Simulation summary

## SiH2(NEt2)2 adsorbed on bare TiN(111), ending in Ti, associative (non-dissociative) adsorption at 0.68 nm⁻²
rev-vdW-DF2 results
remark: at best metastable, as a reacted form is lower in r2SCAN+rVV10
closest bonding distance of adsorbate Si to surface Ti: 2.53 angstrom